PBE gives mitrofanovite Pt3Te4 [R-3m] a total magnetic moment per atom of 0.00 Bohr magnetons per atom.

r²SCAN+rVV10 predicts that K2CrS2F4 [C2/m] has a total magnetic moment per atom of 0.00 Bohr magnetons per atom.

PBE gives scandium orthoarsenate (ScAsO4) [P21/c] a total magnetic moment per atom of 0.00 Bohr magnetons per atom.

PBE gives cadmium manganite (CdMn2O4) [I41/a] a total magnetic moment per atom of 0.00 Bohr magnetons per atom.

HSE06 predicts that LiLu2NbO6 [Pmn21] has a total magnetic moment per atom of 0.00 Bohr magnetons per atom.

HSE06 predicts that Na2CuTaSe4 [I222] has a total magnetic moment per atom of 0.00 Bohr magnetons per atom.

PBE predicts that ZrVN [P4/nmm] has a total magnetic moment per atom of 0.00 Bohr magnetons per atom.

r²SCAN+U gives Na3V3O8 [P-3m1] a total magnetic moment per atom of 0.00 Bohr magnetons per atom.

r²SCAN+U gives Sr2TiReO6 [P4/m] a total magnetic moment per atom of 0.00 Bohr magnetons per atom.

r²SCAN+D4 gives zinc carbodiimide (ZnCN2) [P63/mmc] a total magnetic moment per atom of 0.00 Bohr magnetons per atom.

r²SCANh gives CsNaGeF6 [P63mc] a total magnetic moment per atom of 0.00 Bohr magnetons per atom.

r²SCAN+U gives LiMnCrF6 [P321] a total magnetic moment per atom of 0.44 Bohr magnetons per atom. As measured, LiMnCrF6 (phase not stated) has a saturation moment per atom of 0.456 μB (4.2 K).